First-principles data

Crystal & Symmetry & Method & Calculated minimum vertical band gap [eV] \\
\hline
LiCuGa2Se4 & I-42m & OFR2 & 0.723 \\